formula & space group & case & method & computed band gap [eV] \\
\hline
monoclinic NbMo₂Mn₆Si₃ & C2/m & - & HSE06 hybrid DFT & 0.0 \\
rhombohedral Y₃In₃ZrTe₈ & R3̄m & - & r2SCAN meta-GGA & 0.0 \\
Cd6ZnS3Te4 & R3m & - & HSE06 hybrid DFT & 0.9 \\
monoclinic Ba₄Sn₂As₅ & P2/m & - & r2SCAN meta-GGA & 0.0 \\
hexagonal Pd₃Ni₁₃ & P6̄m2 & at a pressure of 5 GPa & PBEsol+DMFT & 0.0 \\
C17H22B10 & P-1 & at 2 GPa & r²SCAN+D4 & 1.9 \\
monoclinic C₅H₁₃Cl₃N₂Cd & P2₁ & in the unit cell of C₅H₁₃Cl₃N₂Zn & HSE06+D3 & 5.9 \\
CuNCO & P21/m & -0.75% biaxial strain in the (001) plane & TPSSh & 3.9 \\
orthorhombic Zn₂CrS₄ & Fmm2 & - & HSE06 hybrid DFT & 2.1 \\
C6H5FN2 & P-1 & at 4 GPa & EV93 & 3.5 \\
NbMn2Ga & Fm-3m & - & r²SCAN+SOC & 0.0 \\
rhombohedral ordered Sc₀.₅Ga₀.₅N & R3̄m & - & HSE06 hybrid DFT & 2.6 \\